We ran HSE06 on r²SCAN geometries on an O vacancy (charge +1; the missing O was bonded to 3 Ga; nearest metals Ga at 1.7 Å, Ga at 1.9 Å, Ga at 2.1 Å, Ga at 2.8 Å and Zn at 3.1 Å) in amorphous Ga-Zn-O with Ga:Zn = 5:1 (remark: not checked against measurements; a learned potential made the glass; this form is never the stable one in HSE06) and found that its standard deviation of the whole ESR pattern from In, Ga and H hyperfine splittings is 74.7 mT, its standard deviation of the whole ESR pattern from In, Ga and H hyperfine splittings (without the nucleus that adds most) is 9.7 mT and its participation ratio of the spin (as a share of a cell of about 170 atoms) is 0.038.

We ran r²SCAN-D4//PBE0-D3(BJ) on the gas-phase reaction Rh(Me-amd)(cod) → Rh(cod) + Me-amd (Me-amd: N,N'-dimethylacetamidinato, cod: 1,5-cyclooctadiene) (remark: not checked against measurements) and found that its bond dissociation enthalpy at 298 K is 369.6 kJ/mol.

When F occupying the oxygen site in amorphous 3:1:1 In-Ga-Zn oxide (O site with d(O–Zn) = 1.91 Å and d(O–In) = 2.02, 2.03 Å in the defect-free cell) is calculated with HSE06 (remark: a learned potential made the glass; not checked against measurements; one site in one model; the ion has left its site, so it's more like an interstitial near a neutral vacancy; includes a lasting rearrangement of the glass), the transition level below conduction band (+1/-1) is -1.16 eV.

We ran r²SCAN ΔSCF on r²SCAN+rVV10 geometries on a C atom (in C2H6N; bonded to 3 H and N; one of 2 alike) of the adsorbed product of the step Hf(NMe2)4 → Hf(NMe2)3* + NMe2* on clean (111) surface of aluminum (surface coverage 0.91 nm⁻²) (remark: not checked against measurements; the product may have lower forms) and found that its core-level C 1s binding-energy shift (relative to C bonded to 3 H and N in gaseous Hf(NMe2)4, after adding the adsorbate-free surface's work function) is -1.29 eV, its initial-state part of the C 1s shift (relative to C bonded to 3 H and N in gaseous Hf(NMe2)4, after adding the adsorbate-free surface's work function) is 0.56 eV and its final-state (screening) part of the C 1s shift (relative to C bonded to 3 H and N in gaseous Hf(NMe2)4, after adding the adsorbate-free surface's work function) is -1.85 eV.

We ran r2SCAN on an O atom (bonded to 1 In and 2 Ga; 3.28 Å from the defect) at an O vacancy holding one H (charge -1; as H on metal; the missing O was bonded to 1 In and 2 Ga; nearest metals In at 1.5 Å, Ga at 1.7 Å, Ga at 2.7 Å, Ga at 3.5 Å and In at 3.7 Å) in amorphous In-Ga-O with In:Ga = 1:1 (remark: not checked against measurements; a learned potential made the glass; metals trap two of the electrons, and in HSE06 such forms are almost never as stable as charge +1; without the cell's charged background, about 0.2 eV higher per unit of positive charge; with the core hole its sign may differ) and found that its initial-state O 1s binding-energy shift (relative to its element's mean in the defect-free film) is -0.44 eV and its initial-state O 1s binding-energy shift (relative to the same atom without the defect) is 0.02 eV.

When the etch step HBr(g) → Br (on 1 Ru) + H (on 1 O) (HBr splitting its H-Br bond, starting over Ru and O) on Ru(0001), with a quarter layer of O in hcp hollows (2×2) (1.01 nm² cell) is calculated with r²SCAN+rVV10 (remark: not checked against measurements), the adsorption energy before reaction (negative if bound) is -0.84 eV and the reaction energy (from the separated reactants to the product) is -1.53 eV.

When aniline adsorbed on hydroxylated α-Al2O3(0001), with 15.3 bridging OH per nm² (associative (non-dissociative) adsorption at 0.73 nm⁻²) is calculated with r²SCAN+rVV10, the shortest hydrogen bond (O-H···N, from the surface's H to the acceptor) is 2.02 Å and the largest change in C-N bond length on adsorption is 0.010 Å.

When interstitial O in B4C (Cm) is calculated with HSE06 (remark: a lower state may be missing; a further charge may be stable; this method missed its lab check), the only stable charge is 0.00 e.

We ran PBEsol on Sb substituting for Si at the Σ5 (210)[001] symmetric tilt grain boundary in fluorite NiSi2 (one solute atom per 1.30 nm²) (remark: not checked against measurements) and found that its segregation energy from a substitutional site in bulk NiSi2 (negative if bound) (most stable site) is -1.40 eV.

When an isolated pair of neutral Cu and Ta atoms (lowest electronic state found, the interaction energy over the bare nuclei's repulsion) is calculated with scalar-relativistic r²SCAN (remark: not checked against measurements), the screening function (0.8 Å apart) is 0.0107 and the screening function (0.9 Å apart) is 0.00702.

We ran r²SCAN+rVV10 on monoclinic (P21/c) ZrO2 with Si on 6.25% of the cation sites, with the dopants filling adjacent cation planes in turn, normal to the polar phase's c axis (stress-free, Zr30Si2O64 cell) (remark: the monoclinic phase is strongly distorted) and found that its mean Born effective charge of Si is 3.86 e, its mean Born effective charge of Zr is 5.26 e and its mean Born effective charge of O is -2.58 e.

When V_O defect in the interface region of a-Al2O3 on a-InGaZn4O7 (layer: amorphous Al2O3, distance from interface 2: 0.4 Å, bonded atoms: 2 Al + 1 In) is calculated with HSE06 (remark: one site in one model; one charge is only metastable; a nearby site is lower; a lower state of another sort isn't counted; includes a wider rearrangement of the stack; not converged with the cell's size; an unsure charge correction; a lower structure may be missing; this method missed its lab check; includes rebonding), the mass-weighted displacement ΔQ between the charge states (+2/0) is 27.1 amu^½ Å.

We ran PBEsol on HSE06 geometries on Sb_N in β-silicon nitride (#176) (charge -3, spin 1/2, on the N site with 3 Si at a mean 1.74 Å, about C1 symmetry, nucleus: N with 3 Si at 1.75 to 1.82 Å, 2.75 Å from the atom with the most spin) (remark: this charge is never the stable one) and found that its isotropic ¹⁴N hyperfine coupling a is 23.0 MHz, its axial ¹⁴N hyperfine coupling b (A∥ = a + 2b) is 3.81 MHz, its quadrupole coupling eQVzz/h of ¹⁴N is -2.20 MHz and its net spin on the atom (in its Voronoi cell) is 0.086 electrons.

When the ionizing electron–Fe(CO)(NO) collision in the gas phase that yields the Fe(CO) cation, a neutral NO fragment and 2 free electrons is calculated with CCSD(T)//ωB97X-D3(BJ) (remark: not checked against measurements; a large triples correction), the thermochemical threshold energy at 0 K is 9.01 eV.

When a Zn atom (bonded to 4 O; 3.16 Å from the defect) at interstitial H (charge -1; as a hydroxyl; nearest metals Ga at 2.6 Å, Ga at 2.6 Å, Zn at 3.1 Å, Zn at 3.1 Å and Zn at 3.2 Å) in amorphous InGaZnO4 quenched at 3 K/ps is calculated with LAK on r²SCAN geometries (remark: such values missed their lab check; a learned potential made the glass; metals trap two of the electrons, and in HSE06 such forms are almost never as stable as charge +1; includes a lasting rearrangement of the glass), the quadrupole coupling C_Q of ⁶⁷Zn is -20.0 MHz.

When the gas-phase dissociation MoClBr2 → MoClBr + Br is calculated with B2GP-PLYP-D3(BJ)//ωB97X-D3(BJ) (remark: not checked against measurements), the bond dissociation energy at 0 K is 3.42 eV.

We ran r²SCAN+rVV10 on La-Ta co-doped m-Hf0.5Zr0.5O2 (P21/c), 3.12 cat% La and 3.12 cat% Ta (0 GPa, Hf15Zr15LaTaO64 quasirandom supercell, single configuration) and found that its mean static permittivity (at fixed strain) is 19.2, its lowest principal static permittivity (at fixed strain) is 15.6, its middle principal static permittivity (at fixed strain) is 20.2 and its highest principal static permittivity (at fixed strain) is 21.9.

When an adlayer of CHC on Si-terminated ZrSi2(021) (axes c < a < b) (0.92 nm² cell) is calculated with optB88-vdW//rev-vdW-DF2 (remark: not checked against measurements; the surface itself rearranges), the mean formation energy per adsorbate (9.8 per nm², against CH4(g) and H2(g)) is 3.12 eV and the mean formation energy per adsorbate (12.0 per nm², against CH4(g) and H2(g)) is 3.37 eV.

When Ru_Hf in monoclinic hafnium oxide (#14) (total magnetic moment 0 μB for q = -2 and 1 μB for q = -3) is calculated with r2SCAN (remark: a lower electronic state was found; one charge is never the lowest (negative U); from an extrapolated curve; such values missed their lab check), the relaxation energy (charge -3, from the geometry of charge -2) is 1.81 eV.

We ran HSE06 on As_O in monoclinic zirconia (charge 0, spin 1/2, on the O site with 3 Zr at a mean 2.09 Å, about C1 symmetry, nucleus: Zr with 6 O at 2.03 to 2.27 Å and 1 As at 2.83 Å, 2.83 Å from the atom with the most spin) (remark: this charge is never the stable one) and found that its net f spin on the atom (in its PAW sphere) is 0.001 electrons.

We ran HSE06 ΔSCF on r²SCAN+rVV10 geometries on a surface Si atom (bonded to 3 O, and to Cl of the adsorbate; 1.5 Å below the adsorbate-free surface's top heavy atom) beside reacted SiCl4 (split into Cl3Si (on O) and Cl (on Si)) on dehydrated a-SiO2 (strained, exposed Si sites, 1.4 free OH nm⁻²) (surface coverage 0.69 nm⁻²) (remark: its lab check passed, but had no case like this; one small patch, and a learned potential made the glass; the surface is metastable, as it has a lower form; other products may be lower) and found that its core-level Si 2p3/2 binding energy (from the vacuum level of the adsorbate-free surface, calibrated to one measured line) is 109.18 eV and its core-level Si 2p3/2 binding-energy shift (relative to the substrate's own line) is 0.33 eV.

When SiH3(NiPr2) on the bare rhodium (111) surface (associative (non-dissociative) adsorption at 1.01 nm⁻²) is calculated with rev-vdW-DF2 (remark: the same calculation in r2SCAN+rVV10 missed its lab check; at best metastable, as a reacted form is lower in r2SCAN+rVV10), the adsorption energy (negative if bound) is -0.78 eV.

When the intermediate in the aqueous cleavage of the In-O bond of In(OH)2(H2O)-OSn(OH)3 (a cluster model of an oxide of In, Ga, Zn or Sn, such as IGZO or ITO) by F⁻ (3 further explicit waters, etchant at 1 mol/L, a path on which the metal first binds the new group; at this point: with the bond whole and a new group other than water on the metal) is calculated with B3LYP-D4/C-PCM, the In-O distance (bond to the leaving group) is 2.155 Å, the In-F distance (new bond) is 2.116 Å and the angle between the new bond and the bond to the leaving group is 89 degrees.

When a single O-for-Al substitution in the terminating Al plane of Al3Ta(110) (O shifts off the site during geometry optimization) is calculated with rev-vdW-DF2, the height of O above the clean surface's top atoms is 0.57 Å, the displacement of O from the lattice site is 1.95 Å, the distance from O to the nearest Al is 1.78 Å, the distance from O to the nearest Ta is 1.92 Å, the Bader charge of O is -1.30 e and the largest displacement of a host atom is 0.24 Å.

When F-43m InAs containing 5.6×10²⁰ cm⁻³ of Si_In defects (3.12% of In sites) (ordered neutral dopants, r2SCAN+rVV10 lattice parameters of the pristine host, spin-orbit coupling neglected) is calculated with r2SCAN (remark: not checked against measurements), the number of free electrons per dopant is 1.

We ran ωB97M-V//ωB97X-D3(BJ) on gaseous Ge(OH)(Me-amd) (name: (N,N'-dimethylacetamidinato)(hydroxo)germanium) (remark: not checked against measurements) and found that its vertical ionization energy is 8.10 eV, its adiabatic ionization energy is 7.54 eV, its adiabatic electron affinity (the anion is rearranged) is 0.03 eV and its anion vertical detachment energy (the anion is rearranged) is 0.96 eV.

We ran r2SCAN on gallium interstitial in amorphous AlN (q = +1, cell-to-cell mean) (remark: a learned potential made the glass) and found that its Bader charge of Ga (at the start of migration) is 0.42 e, its net spin moment (at the start of migration) is 0 μB, its distance from Ga to its nearest atom (at the start of migration) is 1.91 Å and its strain energy of the glass (at the start of migration) is 3.10 eV.

When B1 yttrium monosulfide is calculated with PBEsol (remark: not checked against measurements), the electron-phonon coupling constant λ is 0.591, the transport electron-phonon coupling constant λ_tr is 0.808 and the logarithmic average phonon energy ω_log is 16.0 meV.

When gaseous Be(OH)⁻ (singlet, anion of: hydroxoberyllium) is calculated with ωB97X-D3(BJ), the Hirshfeld charge on the Be atom is -0.61 e and the Hirshfeld charge on the hydroxo ligand is -0.39 e.

When monoclinic (P21/c) ZrO2 with Al on 6.25% of the cation sites and compensating vacancies on 1.56% of the O sites (clamped to the polar phase's (001) plane at -3% biaxial strain, in its own lowest orientation, one quasi-random Zr30Al2O63 cell) is calculated with r²SCAN+rVV10, the mean Bader charge of Al is 2.59 e, the mean Bader charge of Zr is 2.67 e and the mean Bader charge of O is -1.35 e.

We ran scalar-relativistic PBE0 on an isolated neutral Rb–Rh atom pair (head-on approach along the lowest potential curve found, at the stated c.m. energy) (remark: not checked against measurements) and found that its distance of closest approach (at 1 eV) is 1.896 Å, its distance of closest approach (at 3 eV) is 1.781 Å, its distance of closest approach (at 10 eV) is 1.595 Å, its distance of closest approach (at 30 eV) is 1.384 Å, its distance of closest approach (at 100 eV) is 1.130 Å and its distance of closest approach (at 300 eV) is 0.905 Å.

When one He atom in organosilicate glass (SiCOH) with one methyl group to three Si (modelled as Si30C10O55H30) (at one cell's lowest site, centred 3.09 Å from the nearest atom of the undisturbed glass, closest contact He to H 3.10 Å, at rest) is calculated with r²SCAN+rVV10 (remark: the glass is a bond-switching model), the harmonic wavenumber of the guest with the glass held still (highest mode) is 80 cm-1.